Calculated properties

| crystal | space group | system | theory | remark | formation energy [eV] |
|---|---|---|---|---|---|
| MgH4O2Br2 | C2/m, #12 | neutral interstitial argon (Ar_i), 27 atoms per supercell, pure elements as reference | r2SCAN | doubtful: it includes the strain energy of another functional's geometry | 0.8 |
| Zr6GeSb2 | P31m, #157 | neutral zirconium-on-antimony antisite defect (Zr_Sb), 27 atoms per supercell, pure elements as reference | rev-vdW-DF2 | doubtful: it includes the strain energy of another functional's geometry | 3.5 |